Calculated properties

O vacancy with added 2 F near the interface of SiO2 on the polar faces of 4H-SiC, 0.7 Å into the amorphous SiO₂ from interface 2, the C face (0001̄) of 4H-SiC against SiO₂ | r²SCAN (remark: one site in one model; not checked against measurements) | binding energy (positive if bound) relative to 2 separate atoms of interstitial F 7.3 Å into the 4H-SiC (Fermi level at the VBM of 4H-SiC): 8.80 eV | binding energy (positive if bound) relative to 2 separate atoms of interstitial F 7.3 Å into the 4H-SiC (Fermi level at mid-gap of 4H-SiC): 8.95 eV